With HSE06+D3, we obtain for GaInTeO₆ in P4₂nm a ΔHf of -1.51 eV per atom.
When TiCl2 (P-3m1) is measured, the formation enthalpy is -513.8 kJ/mol (298 K). Calculations on TiCl2 in R-3m with HSE06+D3 yield a ΔHf of -1.75 eV per atom.
Calculations on Be₂IrB₂ in I4/mmm with GGA-PBE yield a ΔHf of 0.11 eV per atom.
With r2SCAN meta-GGA, we obtain for Cu₃Mn₄As₄ in P-42m a ΔHf of -0.30 eV per atom.
With r2SCAN+rVV10, we obtain for V₂TaSbO₁₀ in P2₁/c a ΔHf of -2.43 eV per atom.
With r2SCAN+rVV10, we obtain for CaIn₂S₄ (calcium indium sulfide) in P-3m1 a ΔHf of -1.21 eV per atom.
Calculations on NiThSbN in P4/nmm with r2SCAN meta-GGA yield a ΔHf of -1.15 eV per atom.
Calculations on Ru₂Sc₄CsTe in Cmcm with GGA-PBE yield a ΔHf of -0.68 eV per atom.
With r2SCAN meta-GGA, we obtain for Pt₃ThGe in P4mm a ΔHf of -1.03 eV per atom.
Calculations on Hg₄Se₃S₅O₂₈ in P1 with HSE06+D3 yield a ΔHf of -0.88 eV per atom.
Calculations on AuBa₂I₂ in R-3m with vdW-DF3-opt2 yield a ΔHf of -1.25 eV per atom.
With r2SCAN+D4, we obtain for ThTeF₂ in I-4m2 a ΔHf of -3.27 eV per atom.
With r2SCAN+rVV10, we obtain for RbNbO₃ (rubidium niobate) in P-1 a ΔHf of -2.75 eV per atom.
With r2SCAN meta-GGA, we obtain for Ga₃Mg₂Li₃O₈ in R-3m a ΔHf of -2.38 eV per atom.
Calculations on CdInAlTe4 in I-4 with HSE06+D3 yield a ΔHf of -0.47 eV per atom.
With r2SCAN meta-GGA, we obtain for ZnBeS2 in Pmc21 a ΔHf of -1.06 eV per atom.
With r2SCAN meta-GGA, we obtain for Cu3PaSe4 in P-43m a ΔHf of -0.50 eV per atom.
With r2SCAN+rVV10, we obtain for ordered Rb₀.₂₅K₀.₇₅S in P-3m1 a ΔHf of -1.11 eV per atom.
With r2SCAN+rVV10, we obtain for RbICl in I4/mmm a ΔHf of -1.51 eV per atom.
Calculations on CdIr₂Y₂ in Immm with r2SCAN meta-GGA yield a ΔHf of -0.76 eV per atom.
Calculations on HfRb₂TeO₆ in Fm-3m with r2SCAN meta-GGA yield a ΔHf of -2.19 eV per atom.
Calculations on UAcO₄ in C2/m with r2SCAN meta-GGA yield a ΔHf of -3.71 eV per atom.
With r2SCAN meta-GGA, we obtain for Sn₄Rh in Ccce a ΔHf of -0.20 eV per atom.
With r2SCAN meta-GGA, we obtain for HfNF in Pbcm a ΔHf of -2.85 eV per atom.